{"compound": "Hg4Cu3", "space_group": "I4/mmm", "method": "r2SCAN", "remark": "without LO-TO splitting", "maximum zone-center phonon frequency (no LO-TO splitting) [cm-1]": 181}